At the DFT-HSE06 level, WCeO4 in #15 shows a maximum site-projected spin moment of 0.942 μ_B. At the PBE0 level, SrCrO2 in P4/mmm (+2% biaxial strain in the (100) plane) shows a maximum site-projected spin moment of 3.444 μ_B. According to DFT-r2SCAN, MnMg7O8 in #123 (ε_[110] = +1%, uniaxial) has a maximum site-projected spin moment of 4.502 μ_B, a median energy of optical transitions of 11.85 eV, an elastic strain energy of 0.832 meV atom⁻¹ and a uniaxial normal stress (compression negative) of 3.006 GPa. At the rev-vdW-DF2 level, OsCl4 in Cmmm (+2% biaxial strain in the (001) plane) shows a maximum site-projected spin moment of 1.279 μ_B, an elastic strain energy of 0.919 meV atom⁻¹ and a half-trace of the in-plane stress tensor (compression negative) of 0.592 GPa. According to HISS, NiCdRbCsF6 in #216 (ferromagnetic configuration) has a maximum site-projected spin moment of 1.822 μ_B. According to DFT-HSE06, antifluorite ReK2Cl6 (remark: not the ground state) has a maximum site-projected spin moment of 2.613 μ_B. In the lab, it shows an ordered moment of 2.6 μB (for Re, neutron diffraction). At the DFT-r2SCAN level, VTa2O6 in #136 ((100) biaxial strain, ε = +1%) (remark: not the ground state) shows a maximum site-projected spin moment of 2.462 μ_B, an elastic strain energy of 1.881 meV atom⁻¹ and a half-trace of the in-plane stress tensor (compression negative) of 2.705 GPa. According to DFT-HSE06, Al3CrCd2O8 in #166 has a maximum site-projected spin moment of 2.904 μ_B.